## BeMg2SSe2 (Imm2)
r²SCAN results
remark: doubtful
mean electron mass: 0.44 electron masses

## LiZrRhSi (F-43m)
r²SCAN results
mean electron mass: 0.83 electron masses

## BiSc$_5$Se$_6$Te$_3$ (P3m1, No. 156)
TM results
mean electron mass: 1.11 electron masses

## Cs$_4$Ca$_2$Cl$_4$IBr$_3$ (Amm2, No. 38), +0.5% strain applied along the [010] axis
LDA results
mean electron mass: 0.35 electron masses

## LuGaB2O6 (R-3)
MVS results
mean electron mass: 0.56 electron masses

## sodium hydrogen selenide (NaHSe) (Ama2, No. 40)
N12 results
mean electron mass: 0.32 electron masses

## HfSn$_3$SSe$_7$ (P3m1, No. 156)
rVV10 results
mean electron mass: 0.45 electron masses

## silicon carbide (SiC) (P3m1, No. 156), -1% strain applied along the [1$\bar{1}$00] axis
EV93 results
mean electron mass: 0.36 electron masses
experiment: unstrained SiC (alpha, wurtzite, P63mc): electron mass = 0.6 m_e (300 K)

## PdSiSe (Pca2$_1$, No. 29)
r²SCAN results
remark: doubtful: the gap is so narrow that the bands may be inverted
mean electron mass: 0.13 electron masses

## rhombohedral BiAlO$_3$ (R3c, No. 161), -2.4% strain applied along the [11$\bar{2}$0] axis
HSE06 results
mean electron mass: 0.34 electron masses

## C4H9NO4Te (Pc)
r²SCAN+D3(BJ) results
mean electron mass: 1.25 electron masses

## AuGaSe$_2$ (Ibam, No. 72)
mTASK results
mean electron mass: 0.22 electron masses

## NaInSe$_2$ (I$\bar{4}$2d, No. 122), lattice fixed to that of NaInS$_2$
r²SCAN results
mean electron mass: 0.23 electron masses

## BaSnS$_3$ (Cmcm, No. 63)
r²SCAN+SOC results
mean electron mass: 0.18 electron masses

## MgS (R3m)
r²SCAN results
mean electron mass: 0.28 electron masses

## Cd$_3$SbBr$_3$ (Pm, No. 6)
GGA-PBEsol results
mean electron mass: 0.14 electron masses